Simulation summary

formula & space group & case & functional & remark & result \\
\hline
interstitial F near the a-SiO$_{2}$/a-InGaZnO$_{4}$ interface & - & 1.7 Å into the amorphous InGaZnO4 from interface 2, bonded to 1 Ga + 1 Zn at charge +1, bonded to 1 In + 1 Zn at charge -1, Fermi level at the VBM of amorphous InGaZnO4, against F2 molecules & HISS & one site in one model; includes a wider rearrangement of the stack; the defect moves or rebonds away from this site; not checked against measurements & formation energy (charge +1) -2.64 eV \\
bare RuAl(110) & - & C atom (in CO; bonded to O, and to Ru of the surface; one of 2 alike) of reacted dicobalt hexacarbonyl tert-butylacetylene (split into C10H9Co2O4 (on Al and Ru), 2 × CO (on Ru) and H (on Ru)), coverage 1.00 per nm² & r2SCAN ΔSCF on r2SCAN+rVV10 geometries & not checked against measurements; other products may be lower & core-level C 1s binding-energy shift (relative to C bonded to O and Co in gaseous CCTBA, a mean over 6 such atoms, after adding the adsorbate-free surface's work function) -2.78 eV; initial-state part of the C 1s shift (relative to C bonded to O and Co in gaseous CCTBA, a mean over 6 such atoms, after adding the adsorbate-free surface's work function) -0.35 eV; final-state (screening) part of the C 1s shift (relative to C bonded to O and Co in gaseous CCTBA, a mean over 6 such atoms, after adding the adsorbate-free surface's work function) -2.43 eV \\
cubic HfN & Fm$\bar{3}$m, no. 225 & chromium diffusion via vacancies, Hf-site substitutional–vacancy pair, vacancy also on the Hf site & r2SCAN & this method missed its lab check & activation energy of diffusion at a fixed vacancy concentration 3.53 eV \\
In-Ga-Zn oxide (amorphous, 1:3:6 metal atomic ratio) & - & Ga atom (bonded to 4 O; 3.36 Å from the defect) at an O vacancy holding one H (charge -1; as H on metal; the missing O was bonded to 1 Ga and 3 Zn; nearest metals Zn at 1.7 Å, Ga at 1.8 Å, Zn at 2.1 Å, Zn at 2.1 Å and Ga at 3.4 Å) & HSE06 on r2SCAN geometries & such values missed their lab check; a learned potential made the glass; it may ionize in a larger cell; metals trap two of the electrons, and in HSE06 such forms are almost never as stable as charge +1 & quadrupole coupling C_Q of ⁷¹Ga 6.3 MHz \\
amorphous indium-gallium oxide (2:1 In:Ga) & - & In atom (neighbours O at 1.99, 2.04, 2.08 and 2.14 Å; nearest metal Ga at 3.19 Å; 2.4 Å from the defect) at an O vacancy (charge +2; the missing O was bonded to 2 In and 1 Ga; nearest metals Ga at 2.1 Å, In at 2.3 Å, In at 2.4 Å, In at 3.4 Å and In at 3.6 Å) & HSE06 ΔSCF on r2SCAN geometries & not checked against measurements; a learned potential made the glass; without the cell's charged background, about 0.2 eV higher per unit of positive charge & core-level In 3d binding-energy shift (relative to its element's mean in the defect-free film) 0.22 eV \\
wurtzite GaN & P63mc & interstitial Ag, charge +1, atom: Ga with 4 N at 1.86 to 2.11 Å, 1 Ag at 2.29 Å and 3 Ga at 2.58 to 2.68 Å, part of the defect & r2SCAN ΔSCF & such values missed their lab check, which had only other elements & core-level Ga 2p binding-energy shift (relative to the perfect crystal) 1.15 eV; initial-state part of the Ga 2p shift (relative to the perfect crystal) 1.34 eV; final-state (screening) part of the Ga 2p shift (relative to the perfect crystal) -0.19 eV \\
CH$_{3}$CHI on Ru(0001) with preadsorbed ethylbenzene (1.3 molecules/nm²) & - & 1.59 nm² cell, PhEt: ethylbenzene & optB88-vdW//rev-vdW-DF2 & the same calculation in rev-vdW-DF2 missed its lab check on clean surfaces; an adsorbed state may be short-lived; the clean surface's cell may differ in width & change in adsorption energy from the clean surface (positive if weaker) -0.08 eV \\
amorphous gallium-zinc oxide (1:1 Ga:Zn) & - & Zn atom (bonded to 4 O; 2.58 Å from the defect) at interstitial H (charge -1; as a hydroxyl; nearest metals Ga at 2.3 Å, Zn at 2.4 Å, Zn at 2.6 Å, Zn at 2.7 Å and Zn at 2.9 Å) & LAK on r2SCAN geometries & such values missed their lab check; a learned potential made the glass; metals trap two of the electrons & quadrupole coupling C_Q of ⁶⁷Zn -17.6 MHz \\